Simulation summary

compound & symmetry & theory & remark & energy of mixing from Ba2AgSbO6 and Sr2AgSbO6 in the I4/m structure [meV/atom] \\
\hline
BaSrAgSbO6 & #82 & MACE-MPA-0 (machine-learned potential) & doubtful: the cell and its end members may not have kept one structure & 5.866 \\